First-principles data

1. BiGdO₃ (R-3): DFT (r2SCAN) maximum on-site magnetic moment 6.85 Bohr magnetons, magnetic polarization J 0.00 T, FM stabilisation energy against the most favourable competing order -3 meV per magnetic atom
2. (21-30) Li₅SbSe surface (P6₃/mmc): DFT (r2SCAN) γ_surf 0.44 J m⁻²